crystal; space group; case; functional; work function [eV]
intermetallic SrPtAl2; R-3m; (11-20) slab, 10.8 Å slab; DFT (LDA); 3.91